Simulation summary

r2SCAN+rVV10 run on Ta3WBC3 (Cmcm), wavelength: 633, thickness: 10 finished: flat-surface absorptance averaged over the solar spectrum = 40 %, luminous transmittance T_lum at a film thickness of 10 nm = 37 %, spectral bandwidth of optical hyperbolicity = 0.13 eV
r²SCAN run on lutetium tantalate (LuTaO4) (I4_1/amd) finished: magnetic moment per atom = 0.0 μB per atom